P3S6Sb in Pmc21
functional: r2SCAN+D3(BJ)
remark: doubtful: the cell and its end members may not have kept one structure
energy of mixing from Sb2S3 and P2S3 in the Pnma structure: 30.96 meV/atom